HSE06 gives PdTe (space group R3m) a DOS within ~0.4 eV of EF of 0.358 states/eV per atom.

OFR2 predicts that neutral carbon in an interstitial position in Y5AgCu2 (space group I4/mcm) (32-atom supercell, elemental reference states) (remark: doubtful: it includes the strain energy of another functional's geometry) has an energy of formation of -0.43 eV.

r2SCAN+SOC gives a neutral Au interstitial in Ba2SrAu (space group P4/mmm) (32-atom cell, from the pure elements) (remark: doubtful: it includes the strain energy of another functional's geometry) an energy of formation of -1.74 eV.

r2SCAN predicts that HfZr3Nb (space group P-1) has an average volume per atom of 22.0 Å^3/atom.

r2SCAN gives the ordered In0.5Ga1.5NAs(010) surface (space group Cm) (film thickness 7.2 Å) an ionization potential (IP) of 5.04 eV.

HSE12s predicts that the (10-10) surface of YRuCo2Ga4 (space group R-3m) (4.7 Å film) has a DOS within ~0.2 eV of EF of 0.329 states/eV per atom, a spin polarization near EF of 5.25 % and a maximum atom-resolved spin moment of 2.052 μ_B.

HISS predicts that the Rh2Ge(100) surface (space group Pnma) (film thickness 10.8 Å) has a vacuum work function of 4.63 eV.

r2SCAN predicts that Zr3TiNi4In2Sb2 (space group C2) (remark: doubtful) has an electron band mass of 0.59 mₑ.